Task: estimate the MS2 result for rock salt strontium sulphide (110) (6.3 Å slab).
Answer: electron affinity 2.09 eV

Q: What does HSE06 give for ordered Sc<sub>0.75</sub>Al<sub>0.25</sub>N (010) in Pmmn (11.1 Å slab)?
A: The electron affinity is 2.77 eV.

Task: estimate the PBEsol result for ScSe<sub>2</sub> (001) in C2/m (10.4 Å slab).
Answer: electron affinity 4.31 eV

Task: estimate the PBEsol+D3 result for a neutral Se vacancy (site 2 of 3) in a sheet of In4S2Se3Te (20-atom cell) (remark: doubtful).
Answer: electron affinity 5.33 eV

Task: estimate the PBEsol result for Ag<sub>2</sub>BaGeS<sub>4</sub> (001) in I222 (8.0 Å slab).
Answer: electron affinity 3.58 eV

Task: estimate the HSE06 result for the (010) surface of Cs2CaClI3 in Immm (15.1 Å film).
Answer: electron affinity 1.49 eV

Q: What does r2SCAN+D4 give for the (11-20) surface of In3GaPAs3 in P3m1 (8.4 Å film)?
A: The electron affinity is 3.79 eV.

Q: What does mTASK give for ordered In<sub>0.2</sub>Al<sub>0.8</sub>As<sub>0.6</sub>Sb<sub>0.4</sub> (100) in Imm2 (8.4 Å slab)?
A: The electron affinity is 3.43 eV.